(110)-oriented tetragonal Cs3ZnBr5 surface (I4/mcm, tetragonal) | r2SCAN+rVV10 | E_surf 0.24 J m-2
orthorhombic ZrNb3 (Immm, orthorhombic) | r²SCAN | volume per atom 19.1 Å³ per atom
tetragonal AgZn15Sn16Sb32 (P-4, tetragonal) | PBEsol | volume per atom 31.1 Å³ per atom
monoclinic Bi2AsS2 (C2/m, monoclinic) | r2SCAN+D4 | E_form -0.30 eV per atom
NpSc5Ru6 (Cmmm), (010) surface | r²SCAN | molecular H2O adsorption energy (DFT, r2SCAN) -0.91 eV
hexagonal SrAg2In3 (P6/mmm, hexagonal) | r²SCAN | magnetization M 0.00 μ_B/atom
Al7Ru8IrO32 (P-1) | r²SCAN | E_form -1.86 eV per atom
orthorhombic CsTmZnTe3 (Cmcm, orthorhombic) | r2SCAN+rVV10 | volumetric mass density 5.95 g/cc | energy above the lowest-energy combination of other phases -27 meV/atom; vs lab value: density 5.955 g/cm³ (orthorhombic, 153 K, calculated from X-ray cell)
B1 strontium monoxide, gap: HSE06, wavelength: 589, thickness: 500 | r²SCAN | calculated Kane parameter Ep for the transition across the lowest direct bandgap 2.12 eV
Ag2AlBSe4 (I-4) | r²SCAN | volume per atom 21.8 Å³ per atom
(010)-oriented orthorhombic BaIrIn2 surface (Cmcm, orthorhombic) | RPBE | energy of oxygen adsorption with the revised Perdew–Burke–Ernzerhof (RPBE) functional -0.77 eV | energy of nitrogen adsorption with the revised Perdew–Burke–Ernzerhof (RPBE) functional 0.64 eV | difference in energy of adsorption (N minus O) at the GGA-RPBE level 1.409 eV
triclinic Li10SiP2S12 (P1, triclinic) | HSE06 | volume per atom 19.5 Å³ per atom